DFT results

| formula | space group | theory | result |
|---|---|---|---|
| intermetallic Pd2Cu | I4/mmm | r²SCAN | volume 13.8 Å³/atom |
| intermetallic Co3Zn5 | Cmmm | r²SCAN | log moment slope with log volume 0.77; hydrostatic bulk modulus 133 GPa |
| MgZr3 | P4/mmm | r²SCAN | mean Bader charge (Mg) 1.09 e; mean Bader charge (Zr) -0.36 e |
| TlAg2SrCl8 (thallium silver strontium chloride) | P2/m | HSE06 | sizes of the largest moments within atomic spheres (Ag) 0.21 μB; sizes of the largest moments within atomic spheres (Cl) 0.14 μB |
| Mg2Ir3PdSi4 (magnesium iridium palladium silicide) | P-4m2 | r²SCAN | shear modulus 49.3 GPa; Young's modulus 135 GPa; Poisson ratio 0.37; density 8.90 g/cm³; hydrostatic bulk modulus 168 GPa; universal anisotropy index 0.60 |
| Hf5Sn3Ge (hafnium tin germanide) | P6_3/mcm | r²SCAN | reflectance (450 nm) 46 %; reflectance (550 nm) 50 %; reflectance (633 nm) 51 %; reflectance (650 nm) 51 % |
| SrCrF4 | C2/c | r2SCAN+U | bulk modulus 55 GPa |
| CsSrCu2Cl6 (cesium strontium copper chloride) | P-1 | r2SCAN+U+rVV10 | volume 26.7 Å³/atom |